DFT results

PBEsol run on SrAg2GaSi (I4mm) finished: density of states N(E) averaged over approximately EF ± 0.2 eV = 0.382 states/eV per atom, G_VRH = 33.93 GPa, Hill-averaged Young's modulus = 88.33 GPa, stiffness matrix element C11 = 130.5 GPa, stiffness matrix element C12 = 24.67 GPa, stiffness matrix element C13 = 60.45 GPa
PBEsol run on RuN2 (Pnnm), at 3 GPa finished: d_max from Ru to its first coordination shell = 2.076 Å, change in cell volume = -0.899 %
HSE06 run on BaCoNiP2 (I-4m2) (remark: without LO-TO splitting) finished: maximum zone-center phonon frequency (no LO-TO splitting) = 337 cm^-1
PBEsol run on Eu2Cu2In (Immm) finished: density of states N(E) averaged over approximately EF ± 0.2 eV = 1.347 states/eV per atom, spin polarisation of the electronic states near the Fermi level = 56.79 %, G_VRH = 25.10 GPa, Hill-averaged Young's modulus = 65.47 GPa, largest local spin magnetic moment μ_spin = 6.763 μB, Poisson's ratio (Voigt–Reuss–Hill average) = 0.304
LDA run on beta-SrCN2 (R-3m) finished: formation energy = -1.01 eV/atom [experimental value: SrCN2 (phase not stated): formation enthalpy = -72.5 kcal/mol (298 K)]
AM05 run on Rh3PtGa2 (P2/m), +2% biaxial strain in the (001) plane finished: density of states N(E) averaged over approximately EF ± 0.2 eV = 0.748 states/eV per atom
MACE-MPA-0 (machine-learned potential) run on WCu4 (I4/m) (remark: doubtful: it relaxed to a cell whose proportions differ from the given one's by over 8%) finished: G_VRH = 55.55 GPa, Hill-averaged Young's modulus = 151.0 GPa, stiffness matrix element C11 = 232.7 GPa, stiffness matrix element C12 = 140.6 GPa, stiffness matrix element C13 = 161.7 GPa, stiffness matrix element C33 = 212.1 GPa
PET-OMAD-S+D3(BJ) (machine-learned potential) run on InGa3Sb4 (I-42m) finished: formation energy = -0.04 eV/atom
r2SCAN+D3(BJ) run on BaHOBr (P6_3mc) finished: cell volume per atom = 23.4 Å^3/atom
PBEsol run on PtZn2Au (P4/mmm) finished: density of states N(E) averaged over approximately EF ± 0.4 eV = 0.275 states/eV per atom, frequency of the highest optical mode at Γ in the computed cell = 197.2 cm^-1, energy relative to the composition-weighted average of PtAu3 and PtZn3 in their P4/mmm forms = -229.7 meV/atom
r2SCAN run on CuPb2As3 (Cc), +1.5% biaxial strain in the (010) plane (remark: without LO-TO splitting) finished: maximum zone-center phonon frequency (no LO-TO splitting) = 224 cm^-1
r2SCAN+rVV10 run on Zr4STe7 (P3m1) finished: stiffness matrix element C44 = 7.16 GPa, Poisson's ratio (Voigt–Reuss–Hill average) = 0.281
WC run on FeSi (Pm-3m), +2% biaxial strain in the (111) plane finished: lowest ω_opt(Γ) (< 0 if imaginary) = 281.9 cm^-1
r2SCAN+D3(BJ) run on Ra2AsI (R-3m) finished: lowest ω_opt(Γ) (< 0 if imaginary) = 52.66 cm^-1, average electronic part of the relative permittivity = 5.369, long-wavelength refractive index n∞ averaged over polarisation directions = 2.317
OFR2 run on HfBi2 (P4/nmm) finished: cell volume per atom = 26.3 Å^3/atom
r2SCAN+SOC run on Ta8Cd (I4/mmm) finished: cell volume per atom = 18.2 Å^3/atom